When ScIn(BO₃)₂ in R3̄, rhombohedral is calculated with DFT-HSE06, the formation energy is -2.66 eV/atom.
We ran HSE06+D3 on CuHgInTe₃ in C222₁, orthorhombic and found that its formation energy is -0.28 eV/atom.
We ran r2SCAN+rVV10 on InGaO₃ II and found that its formation energy is -2.03 eV/atom.
When BeHgSi₂P₄ in I4̄, tetragonal is calculated with r2SCANh, the formation energy is -0.27 eV/atom.